Task: estimate the r2SCAN-D4//ωB97X-D3(BJ) result for the gas-phase dissociative electron attachment e⁻ + CoCp(C2H4)2 → CoCp(C2H4)⁻ + C2H4 (remark: not checked against measurements; the double hybrid and the other functionals disagree).
Answer: Eth (thermochemical, 0 K) 0.33 eV

Q: What does r2SCAN-D4//ωB97X-D3(BJ) give for electron attachment to an isolated Ta(SiCl₃)Cl₄ molecule with dissociation into neutral TaCl₄ and the SiCl₃⁻ anion (remark: not checked against measurements)?
A: The Eth (thermochemical, 0 K) is -0.83 eV.

Q: What does ωB97M-V//ωB97X-D3(BJ) give for the gas-phase dissociative ionization e⁻ + Si(OMe)3(OPh) → Si(OMe)2(OPh) + OCH3⁺ (rearranged) + 2 e⁻ (remark: not checked against measurements)?
A: The Eth (thermochemical, 0 K) is 12.54 eV.

Task: estimate the r2SCAN-D4//ωB97X-D3(BJ) result for the gas-phase dissociative ionization e⁻ + SnCl3(acac) → SnCl2(acac)⁺ + Cl + 2 e⁻ (acac: acetylacetonato) (remark: not checked against measurements).
Answer: Eth (thermochemical, 0 K) 10.15 eV

Q: What does ωB97M-V//ωB97X-D3(BJ) give for the gas-phase ion-pair formation e⁻ + MoCl2(NCMe)2 → MoCl2(NCMe)⁻ + MeCN⁺ + e⁻ (NCMe: acetonitrile) (remark: not checked against measurements; a ground state's spin is unsure)?
A: The Eth (thermochemical, 0 K) is 10.85 eV.

Task: estimate the CCSD(T)//ωB97X-D3(BJ) result for the gas-phase ion-pair formation e⁻ + Se(SiMe3)Cl → SeCl⁻ + SiMe3⁺ + e⁻ (remark: not checked against measurements).
Answer: Eth (thermochemical, 0 K) 7.20 eV

Q: What does ωB97M-V//ωB97X-D3(BJ) give for electron attachment to an isolated IrF₃(NH₂) molecule with dissociation into neutral IrF₃ and the NH₂⁻ anion (remark: not checked against measurements)?
A: The Eth (thermochemical, 0 K) is 2.37 eV.

Task: estimate the PBE0-D3(BJ)//ωB97X-D3(BJ) result for the gas-phase dissociative ionization e⁻ + SnCl2(NMe3) → SnCl(NMe3) + Cl⁺ + 2 e⁻ (remark: not checked against measurements).
Answer: Eth (thermochemical, 0 K) 17.10 eV

Q: What does PBE0-D3(BJ)//ωB97X-D3(BJ) give for the dissociative attachment process e + Ge(GeH₃)Cl₃ → Cl + Ge(GeH₃)Cl₂⁻ in the gas phase (remark: not checked against measurements)?
A: The Eth (thermochemical, 0 K) is 0.80 eV.

Q: What does ωB97M-V//ωB97X-D3(BJ) give for the gas-phase dissociative electron attachment e⁻ + SiEt(NMe2) → Si(NMe2)⁻ + C2H5 (remark: not checked against measurements; a ground state's spin is unsure)?
A: The Eth (thermochemical, 0 K) is 2.88 eV.

Q: What does CCSD(T)//ωB97X-D3(BJ) give for e + CBr₂I₂ → Br + CBrI₂+ + 2e (dissociative ionization, gas phase)?
A: The Eth (thermochemical, 0 K) is 9.75 eV.

Q: What does B2GP-PLYP-D3(BJ)//ωB97X-D3(BJ) give for ion-pair production in the gas phase (e + TaF₃ → TaF₂⁺ + F⁻ + e) (remark: not checked against measurements)?
A: The Eth (thermochemical, 0 K) is 11.29 eV.